Simulation summary

Cl5HRu (space group C2/c, No. 15) / DFT-HSE06 / computed E_gap 1.91 eV
Ga3MnPd12 (space group P4/mmm, No. 123) / DFT-r2SCAN / computed E_gap 0.00 eV